formula	space group	system	functional	remark	magnetization M [μ_B/atom]	experiment
MnRhNiSn	F-43m, cubic	+3% biaxial strain in (111), no Poisson relaxation	PBEsol	-	1.07	unstrained MnRhNiSn (L2_1 Heusler, Fm-3m): saturation moment per atom = 1.01 μB
VO2	I41/amd, tetragonal	in the HfO2 lattice	PBE	-	0.33	-
FePtPdNi	Pmm2, orthorhombic	-	WC	-	1.13	-
Li3TlCr2F12	P-3, trigonal	-	PBE+U	-	0.33	-
Sr2FeOsO6	P4/mmm	P4/mmm order with 33% unlike pairs	r²SCAN	doubtful	0.52	-
InMnO3	P63/mmc	spins ferromagnetic	HSE03	-	0.80	-
LiCo11O17	R3m, rhombohedral	-	PBE+U	-	0.20	-
RbK2Cr8O17	Cm, monoclinic	-	PBE+U	-	0.61	-
MnSnNAs	P3m1, trigonal	in the MnSnNSb lattice	PBEsol	-	0.68	-
Mn2PBr	P3m1, trigonal	-	r²SCAN	not the ground state	1.91	-
CrMn2Sn	Fm-3m, cubic	-	PBE	doubtful	0.00	-
PdCrO2	C2/m, monoclinic	-	TPSS	-	0.00	-